Calculated properties

PbSi$_3$CGe$_3$ in Cm, no. 8, (010) facet, 3.8 Å thick film by DFT-LDA => work function 5.07 eV
MoCr$_2$Si$_6$ in C222, no. 21, (001) facet, 19.3 Å thick film by vdW-DF-cx (remark: doubtful) => work function 4.37 eV
NiGe, (001) film, about 9 Å thick by GGA-PBEsol => work function 4.56 eV
CoAl, film with its surfaces parallel to the (001) planes, slab thickness of about 12 Å, indexed in the ordered cell, Al atoms nearest the surface replaced with Ag by optB86b-vdW => work function 4.73 eV
D03 Mn$_3$Ge, (110) facet, 8.0 Å thick film by GGA-PBE (remark: doubtful) => work function 4.53 eV
Ti$_6$C$_5$N in C2/m, no. 12, (010) facet, 4.5 Å thick film by r²SCAN => work function 4.03 eV
LaB$_6$ in Pm$\bar{3}$m, no. 221, (111) facet, 11.9 Å thick film by r2SCAN+rVV10 => work function 3.96 eV [observed: work function 2.9 eV (single crystal, (111) face, thermionic and retarding methods)]
LaPt$_2$Si$_2$ in P4/nmm, no. 129, (110) facet, 8.5 Å thick film by GGA-PBEsol => work function 4.06 eV
VOClBr in Imm2, no. 44, 2D slab, 2 layers thick by vdW-DF-C09 (remark: doubtful) => work function 5.51 eV
HfSi in P6$_3$/mmc, no. 194, (10$\bar{1}$0) facet, 15.9 Å thick film by GGA-PBEsol => work function 4.55 eV
FeAs$_2$ in Pnnm, no. 58, (100) facet, 15.8 Å thick film by rev-vdW-DF2 (remark: doubtful) => work function 4.87 eV
W2Si3Ge in Amm2, (010) surface, 4.6 Å film by GGA-PBE => work function 4.62 eV